Simulation summary

tetragonal V$_{3}$Ge [#123] was studied in PBEsol, where its energy of formation equals -0.29 eV per atom. In experiments on V3Ge (cubic, Pm-3n), the formation enthalpy is -141.2 kJ/mol (298 K).

tetragonal Sn$_{3}$Ge$_{2}$C [#119] was studied in HSE06 (remark: without LO-TO splitting), where its top optical phonon equals 466 cm⁻¹.

SnCo3Ge2 [P6/mmm] was studied in HSEsol, where its volume equals 13.7 Å³ per atom.

Within HISS, orthorhombic ordered Hf$_{1.5}$ZrTi$_{0.5}$Sn [#69] is found to have a calculated band gap of 0.00 eV.

tetragonal Fe$_{5}$Li [#123] was studied in HSE06, where its lowest optical phonon at the zone centre (negative if imaginary) equals -42.35 cm⁻¹.

Within DD-RSH-CAM, tetragonal NaLi$_{2}$AgI$_{4}$ [#121] is found to have a calculated band gap of 5.64 eV.

monoclinic CsCl$_{2}$ [#12] was studied in r2SCAN, where its volume equals 39.5 Å³ per atom.

Within r²SCAN-L, MgCd3SeTe3 [Cm] is found to have an energy of formation of -0.69 eV per atom.